DFT results

With DFT (r2SCAN), we obtain for the (101̄1) facet of Zr₃₅N₃₆ (zirconium nitride) (P6̄m2, no. 187) an E_surf of 2.13 J m⁻².
With DFT (r2SCAN), we obtain for the (210) facet of Ta-Ni-Rh compound Ta₁₀Ni₂Rh₃ (Pnnm, no. 58) (spin-paired calculation) an E_surf of 2.85 J m⁻².
Calculations on the (001) facet of KAg₃GaTa₃O₁₂ (P2₁/m, no. 11) with DFT (r2SCAN) yield an E_surf of 0.77 J m⁻².
Calculations on the (100) facet of Pt₃GaGe₅ (platinum gallium germanide) (Pmn2₁, no. 31) with DFT (r2SCAN) yield an E_surf of 1.04 J m⁻².
With DFT (PBEsol), we obtain for the (10-1) surface of Ba2PdPb (P21/m) an E_surf of 0.48 J m⁻².
Calculations on the (011) surface of HgIn14Ge6S28 (P-1) with DFT (r2SCAN) (remark: perhaps lowered by a distortion) yield an E_surf of 0.27 J m⁻².
With r2SCAN+rVV10, we obtain for the (110) facet of Mg₂HgS₃ (magnesium mercury sulfide) (Cmc2₁, no. 36) an E_surf of 0.54 J m⁻².
Calculations on the (001) surface of La4O4TeSe (P4/mmm) with DFT (r2SCAN) yield an E_surf of 0.72 J m⁻².